First-principles data

We ran r2SCAN on HSE06 geometries on the point defect Sr_Al in aluminium nitride (charge 0, spin 1/2, about Cs symmetry, nucleus: Al with 4 N at 1.85 to 1.90 Å, 1.9 Å from the atom with the most spin, mean of 2 alike) (remark: the sign means little, as η is near 1) and found that its ²⁷Al CQ is 5.44 MHz.